DFT results

Formula, Functional, Remark, Reaction energy from total electronic energies [eV], "ΔG_rxn (200 °C, each gas at 1 bar) [eV]", "ΔG_rxn (300 °C, each gas at 1 bar) [eV]", "ΔG_rxn (400 °C, each gas at 1 bar) [eV]"
reaction Mo((CH3)3CN)2Cl2(g) → Mo(s) + 2 CH3C(CH2)CH3(g) + Cl2(g) + H2(g) + N2(g), optB88-vdW//rev-vdW-DF2, "this method missed its lab check, putting depositions too far uphill", 4.78, 1.56, 0.98, 0.40